Calculations on Pd3Au2CuSn2 (Pmm2) with PBEsol yield an E_form of -0.29 eV per atom.

Calculations on BaSrPd4As4 (C2/m) with PBE yield an E_form of -0.76 eV per atom.

Calculations on In2Ga2SSe3 (P3m1) with PBE+D3(BJ) yield an E_form of -0.53 eV per atom.

Calculations on In3PSb2 (Cmcm) with MACE-MPA-0 (machine-learned potential) (remark: doubtful: the cells may differ in a second way, such as a distortion that only some of them made, so their differences needn't come from the stated change) yield an E_form of 0.01 eV per atom.